{"formula": "TaMoS3Se", "sg": "P-3m1, trigonal", "case": "neutral tantalum-on-molybdenum antisite defect, 36-atom cell, from the pure elements", "xc": "BEEF-vdW", "remark": "doubtful: it includes the strain energy of another functional's geometry", "defect formation energy [eV]": -0.7}
{"formula": "Nb12Al3Sn", "sg": "Pmmm, orthorhombic", "case": "neutral aluminum-site vacancy (site 1 of 2), 32-atom cell, from the pure elements", "xc": "HSE06", "remark": "doubtful: it includes the strain energy of another functional's geometry", "defect formation energy [eV]": 4.4}
{"formula": "Au2Bi3", "sg": "P63/mmc", "case": "neutral H interstitial, 30-atom cell, Au-rich", "xc": "WC", "remark": "doubtful: it includes the strain energy of another functional's geometry", "defect formation energy [eV]": 0.6}
{"formula": "ordered ZnS0.25Se0.75", "sg": "Cm, monoclinic", "case": "neutral zinc-site vacancy (site 2 of 4), 32-atom cell, from the pure elements", "xc": "HSE06", "remark": "doubtful: it includes the strain energy of another functional's geometry", "defect formation energy [eV]": 4.6}